formula	space group	case	functional	remark	result	measured
trigonal CoGeNi3Ta	#156	-	GGA-PBEsol	-	density of electronic states g(E) within roughly 0.2 eV on either side of the Fermi level 0.728 states/eV per atom	-
rhombohedral Mn2MoNiO6	#146	at 8 GPa	r²SCAN	doubtful	density of electronic states g(E) within roughly 0.2 eV on either side of the Fermi level 0.421 states/eV per atom; highest spin moment of any atom 4.175 μ_B	-
Ag3TlGa2S6	I-4	-	DFT-LDA	doubtful: it includes the strain energy of another functional's geometry	formation energy per atom -0.5 eV/atom	-
tetragonal ordered Hf3Zr0.5Ti0.5N	#123	-	SevenNet-l3i5 (machine-learned potential)	-	Voigt–Reuss–Hill shear modulus 32.54 GPa; Young's modulus E in the Hill approximation 89.67 GPa; single-crystal elastic constant C11 182.5 GPa; single-crystal elastic constant C12 91.28 GPa; single-crystal elastic constant C13 93.01 GPa; single-crystal elastic constant C33 184.0 GPa	-
trigonal ordered NbS0.5Se0.5Te	#156	-	revTPSS	-	density of electronic states g(E) within roughly 0.2 eV on either side of the Fermi level 0.913 states/eV per atom	-
kesterite Cu2ZnSnSe4	I-4	+2.25% biaxial strain in the (110) plane	HSE	-	theoretical E_g (direct) 0.630 eV	unstrained Cu2ZnSnSe4 (tetragonal, I-4): band gap = 1.0 eV
monoclinic ordered WSe0.25Te1.75	#6	+2.4% axial strain along [100] at fixed cross-section	r2SCAN+rVV10	-	CBM effective mass 0.47 m₀	-
tetragonal BrCuSSr	#129	-	OFR2	-	CBM effective mass 0.36 m₀	-
tetragonal CuNi2Sb	#123	-	r²SCAN	-	density of electronic states g(E) within roughly 0.2 eV on either side of the Fermi level 0.713 states/eV per atom; average Fermi velocity 4.097 10⁵ m/s; Voigt–Reuss–Hill shear modulus 56.86 GPa; Young's modulus E in the Hill approximation 152.9 GPa; single-crystal elastic constant C11 238.8 GPa; single-crystal elastic constant C12 112.1 GPa	-
orthorhombic AuCuO	#63	-	MACE-MPA-0 (machine-learned potential)	doubtful: it relaxed to a cell whose proportions differ from the given one's by over 8%	lowest q = 0 optical phonon frequency ν_opt (minus sign if imaginary) 11.85 cm^-1	-
tetragonal BiGd4S4Sb	#123	-	MACE-MPA-0 (machine-learned potential)	-	atomic volume 27 Å³ per atom	-
Ti2NbHfSi4	Pmmm	-	WC	-	theoretical E_gap 0.0 eV	-
tetragonal silicon(IV) sulfide	-	at 3 GPa	r²SCAN	-	hole conductivity effective mass (directional harmonic mean) 0.992 m₀	-
tetragonal CdSe3Sn2	#139	-	TPSS	-	density of electronic states g(E) within roughly 0.2 eV on either side of the Fermi level 0.073 states/eV per atom	-
MgCd4SSe4	R3m	-	r²SCAN	-	theoretical E_g (direct) 1.309 eV	-
trigonal strontium astatide	#164	fixed CaAt2 cell	HSE06+D3	-	single-crystal elastic constant C33 22.63 GPa; single-crystal elastic constant C44 5.31 GPa; ν_H 0.319	-
tetragonal KNaO4PTl	#82	-	WC	-	CBM effective mass 0.78 m₀	-
Pb2HgTe2Cl2	C2/m	-	mBEEF	doubtful: it includes the strain energy of another functional's geometry	formation energy per atom -0.6 eV/atom	-
rhombohedral MoO12Y6	#148	-	PET-OMat-S (machine-learned potential)	-	B_0 139 GPa	-
GeO	P63mc	-	DFT-LDA	-	atomic volume 15 Å³ per atom	-
rhombohedral Co3Ni2Pd2	#160	-	SevenNet-0 (machine-learned potential)	-	lowest q = 0 optical phonon frequency ν_opt (minus sign if imaginary) 42.12 cm^-1	-
rhombohedral divanadium trisulfide	#167	-	GGA-PBEsol	-	density of electronic states g(E) within roughly 0.2 eV on either side of the Fermi level 0.514 states/eV per atom	-
monoclinic CaCl4Sn	#12	-	r2SCAN+rVV10	-	CBM effective mass 0.86 m₀	-
tetragonal oxygen	#136	at 2 GPa	sX-LDA	-	total magnetic moment per atom 1.0 Bohr magnetons per atom	-